First-principles data

Ge vacancy near the SiO₂/strained Si₀.₅Ge₀.₅(001) interface (in-plane lattice parameter of Si), distance into Si₀.₅Ge₀.₅ from interface 1: 3.7 Å, first coordination shell of 1 Ge and 3 Si by HSE (remark: one site in one model; this method missed its lab check) => 0/-1 CTL relative to the Si₀.₅Ge₀.₅ VBM 0.57 eV, CTL (0/-1) depth below the Si₀.₅Ge₀.₅ CBM 0.16 eV, 0/-1 CTL referenced to the VBM of amorphous SiO₂ 4.55 eV, (0/-1) charge transition level below the CBM of amorphous SiO₂ 2.92 eV, -1/-2 CTL relative to the Si₀.₅Ge₀.₅ VBM 0.72 eV, CTL (-1/-2) depth below the Si₀.₅Ge₀.₅ CBM 0.02 eV
a Si vacancy near the interface of pseudomorphic Si0.5Ge0.5 on Si(001), 7.5 Å into the Si from interface 1, at a site bonded to 4 Si by TASK (remark: one site in one model; one charge is only metastable; the same calculation in HSE06 missed its lab check) => +2/+1 CTL relative to the Si₀.₅Ge₀.₅ VBM -0.49 eV, +1/0 CTL relative to the Si₀.₅Ge₀.₅ VBM -0.48 eV